Calculated properties

With PBE+D3, we obtain for the neutral point defect H_i in calcite-type indium borate (40-atom simulation cell, with respect to the elemental phases) (remark: doubtful: it includes the strain energy of another functional's geometry) a defect formation energy of 1.46 eV.

Calculations on the neutral point defect O_i in calcite-type iron borate (40-atom simulation cell, with respect to the elemental phases) with PBEsol yield a defect formation energy of 2.75 eV.

With SevenNet-0 (machine-learned potential), we obtain for a neutral Ge-on-Zr antisite (site 2 of 2) in Zr2GeSiO8 (I-4) (24-atom cell, from the pure elements) a defect formation energy of 7.87 eV.

With PET-OMat-S (machine-learned potential), we obtain for the neutral point defect Hf_Ta in HfTaSe4 (P-3m1, #164) (24-atom simulation cell, with respect to the elemental phases) (remark: doubtful: it includes the strain energy of another functional's geometry) a defect formation energy of -1.68 eV.

With MACE-MPA-0 (machine-learned potential), we obtain for the neutral point defect V_Ga in ScInGa2O6 (P-3m1, #164) (30-atom simulation cell, with respect to the elemental phases) a defect formation energy of 8.72 eV.

With LDA, we obtain for the neutral point defect Se_S in ordered CdS0.5Se0.5 (Pmn2_1, #31) (32-atom simulation cell, with respect to the elemental phases) a defect formation energy of 0.29 eV.

Calculations on the neutral point defect V_O (site 4 of 4) in SnHf3O8 (P3m1, #156) (36-atom simulation cell, with respect to the elemental phases) with MACE-MPA-0+D3(BJ) (machine-learned potential) yield a defect formation energy of 4.20 eV.

With PET-OMAD-S (machine-learned potential), we obtain for a neutral Re vacancy in hcp Re (P63/mmc) (48-atom cell, from the pure elements) a defect formation energy of 3.44 eV.

With rev-vdW-DF2, we obtain for the neutral point defect Cu_i in ordered Sn0.2Si0.8C (R3m, #160) (40-atom simulation cell, with respect to the elemental phases) (remark: doubtful: it includes the strain energy of another functional's geometry) a defect formation energy of 5.75 eV.

With PBEsol, we obtain for the neutral point defect V_S (site 3 of 6) in ordered Hg0.125Zn0.875S0.75Te0.25 (P3m1, #156) (48-atom simulation cell, with respect to the elemental phases) a defect formation energy of 1.29 eV.

Calculations on the neutral point defect V_W (site 2 of 2) in ordered W0.5Mo0.5N (P3m1, #156) (32-atom simulation cell, with respect to the elemental phases) with PBEsol yield a defect formation energy of -0.81 eV.

With LDA, we obtain for the neutral point defect Se_Bi in Bi2Te2Se (R-3m, #166) (35-atom simulation cell, with respect to the elemental phases) (remark: doubtful: it includes the strain energy of another functional's geometry) a defect formation energy of 1.70 eV.

Calculations on a neutral C vacancy in NbC (F-43m) (32-atom cell, C-rich) with PBE yield a defect formation energy of 1.55 eV.

With rev-vdW-DF2, we obtain for a neutral W vacancy (next to 3 S and 3 Se) in W2SSeTe2 (P3m1) (24-atom cell, from the pure elements) a defect formation energy of 4.68 eV.

Calculations on the neutral point defect Te_Sb in a sheet of BiSbTe3 (20-atom simulation cell, with respect to the elemental phases) with vdW-DF2 (remark: doubtful: it includes the strain energy of another functional's geometry) yield a defect formation energy of 0.99 eV.

Calculations on the neutral point defect Sn_Pt in SnPtTe4 (P2/m, #10) (24-atom simulation cell, with respect to the elemental phases) with LDA (remark: doubtful: it includes the strain energy of another functional's geometry) yield a defect formation energy of 0.96 eV.